At the MACE-MPA-0 (machine-learned potential) level, orthorhombic PdNiGeSi (No. 31) ((001) biaxial strain, ε = -3%) shows an energy relative to the unstrained cell of 16.37 meV/atom and a mean in-plane stress, positive in tension of -6.330 GPa.